formula	symmetry	functional	shear modulus [GPa]	Young's modulus [GPa]
KMn₄O₈	Cm, #8	r²SCAN	50	132